Simulation summary

Within r2SCAN, cobalt phosphosulfide (Pca2_1, no. 29) is found to have an energy difference ΔE (non-polar reference minus polar structure) of 439 meV atom⁻¹. Within r2SCAN+rVV10, Mo3Te4Se2 (P3m1) is found to have an energy difference ΔE (non-polar reference minus polar structure) of 68.4 meV atom⁻¹. Ag3SbS4 (Pmn2_1, no. 31) was studied in r2SCAN, where its energy difference ΔE (non-polar reference minus polar structure) equals 55.6 meV atom⁻¹. ordered Hg0.25Zn0.75Te (Pmn2_1, no. 31) was studied in r2SCAN+rVV10, where its energy difference ΔE (non-polar reference minus polar structure) equals 211 meV atom⁻¹. Within r2SCAN+rVV10, Ba2Se3 (I4_1md, no. 109) is found to have an energy difference ΔE (non-polar reference minus polar structure) of 86.1 meV atom⁻¹. Within r2SCAN+rVV10, Ba2BiInSe5 (Cmc21) is found to have an energy difference ΔE (non-polar reference minus polar structure) of 112 meV atom⁻¹. Within r2SCAN+rVV10, Cs2Se3 (Cmc2_1, no. 36) is found to have an energy difference ΔE (non-polar reference minus polar structure) of 123 meV atom⁻¹. Within r2SCAN, Y3AsS6 (Cmc21) is found to have an energy difference ΔE (non-polar reference minus polar structure) of 193 meV atom⁻¹. Within r2SCAN+rVV10, SrAg2SnSe3S (P1) is found to have an energy difference ΔE (non-polar reference minus polar structure) of 204 meV atom⁻¹. Within r2SCAN+rVV10, C5H6AgN3O2 (Fdd2) is found to have an energy difference ΔE (non-polar reference minus polar structure) of 518 meV atom⁻¹. Within r2SCAN+rVV10, Sr2MgSb2 (Cmc2_1, no. 36) is found to have an energy difference ΔE (non-polar reference minus polar structure) of 57.6 meV atom⁻¹. LaCuO3 (Ama2, no. 40) was studied in r2SCAN, where its energy difference ΔE (non-polar reference minus polar structure) equals 439 meV atom⁻¹. Within r2SCAN+rVV10, Ba3As4 (Fdd2, no. 43) is found to have an energy difference ΔE (non-polar reference minus polar structure) of 222 meV atom⁻¹. Within r2SCAN+rVV10, Mo3Se4S2 (P3m1, no. 156) is found to have an energy difference ΔE (non-polar reference minus polar structure) of 81.8 meV atom⁻¹. Ba2YGaTe5 (Cmc21) was studied in r2SCAN+rVV10, where its energy difference ΔE (non-polar reference minus polar structure) equals 141 meV atom⁻¹. BiMgO3 (R3, no. 146) was studied in r2SCAN, where its energy difference ΔE (non-polar reference minus polar structure) equals 67.4 meV atom⁻¹. Within r2SCAN+rVV10, Ag2SnSeS2 (Cmc2_1, no. 36) is found to have an energy difference ΔE (non-polar reference minus polar structure) of 88.0 meV atom⁻¹. Within r2SCAN+rVV10, SrTeSe2 (Pm, no. 6) is found to have an energy difference ΔE (non-polar reference minus polar structure) of 106 meV atom⁻¹. GeIrSe (P21) was studied in r2SCAN, where its energy difference ΔE (non-polar reference minus polar structure) equals 322 meV atom⁻¹. Within r2SCAN, Ag2CdGeS4 (Pmn2_1, no. 31) is found to have an energy difference ΔE (non-polar reference minus polar structure) of 190 meV atom⁻¹. Within r2SCAN+U, LaBi3Ni4O12 (P1, no. 1) is found to have an energy difference ΔE (non-polar reference minus polar structure) of 126 meV atom⁻¹. Within r2SCAN+rVV10, MgZnTe2 (Pmc21) is found to have an energy difference ΔE (non-polar reference minus polar structure) of 163 meV atom⁻¹. Within r2SCAN, ordered Cd0.2Zn0.8Se (P3m1, no. 156) is found to have an energy difference ΔE (non-polar reference minus polar structure) of 174 meV atom⁻¹. MgSiP2 (Pna21) was studied in r2SCAN, where its energy difference ΔE (non-polar reference minus polar structure) equals 234 meV atom⁻¹. Within r2SCAN, 4H-SiC (P63mc) is found to have an energy difference ΔE (non-polar reference minus polar structure) of 824 meV atom⁻¹. Bi2O3 (P63mc) was studied in r2SCAN, where its energy difference ΔE (non-polar reference minus polar structure) equals 231 meV atom⁻¹. Within r2SCAN, samarium formate (R3m, no. 160) is found to have an energy difference ΔE (non-polar reference minus polar structure) of 1075 meV atom⁻¹. MnSb4O12 (P1) was studied in r2SCAN+U, where its energy difference ΔE (non-polar reference minus polar structure) equals 259 meV atom⁻¹. MgAl2B28 (Cm, no. 8) was studied in r2SCAN, where its energy difference ΔE (non-polar reference minus polar structure) equals 362 meV atom⁻¹. IrTaO4 (I4_1md, no. 109) was studied in r2SCAN, where its energy difference ΔE (non-polar reference minus polar structure) equals 603 meV atom⁻¹. Sr2BiAlTe5 (Cmc2_1, no. 36) was studied in r2SCAN+rVV10, where its energy difference ΔE (non-polar reference minus polar structure) equals 132 meV atom⁻¹. Within r2SCAN, NiZr2S4 (Cm) is found to have an energy difference ΔE (non-polar reference minus polar structure) of 188 meV atom⁻¹.